Simulation summary

| formula | symmetry | case | theory | remark | K_0 [GPa] |
|---|---|---|---|---|---|
| FeAu3 | Pm-3m | - | PET-OMat-S (machine-learned potential) | not the ground state | 131 |
| half-Heusler CdCuSb | - | in the MgCuSb lattice | PET-OMat-S (machine-learned potential) | - | 99 |